Task: estimate the r2SCAN result for La2Al2PbGe3 (P3m1).
Answer: volume 25.1 Å³/atom

Q: What does BLYP+D3(BJ) give for aluminum monoselenide (P63mc)?
A: The volume is 24.6 Å³/atom.

Q: What does PBEsol give for Zr3Ni4Ge4 (Immm)?
A: The volume is 14.7 Å³/atom.

Task: estimate the MACE-MPA-0 (machine-learned potential) result for NaAgBaFeV2O8 (P3m1).
Answer: volume 14.6 Å³/atom